Calculated properties

HSE12s run on Al₂B₅N₆P (No. 160) (remark: doubtful) finished: theoretical smallest direct gap = 2.231 eV
DFT-r2SCAN run on MgCd₂ZnTe₄ (No. 160) finished: static permittivity = 10